HSE06 run on BiCl3, 2D sheet finished: E_vac − E_CBM = 4.24 eV
HSE06 run on BN, 2D sheet finished: E_vac − E_CBM = 1.00 eV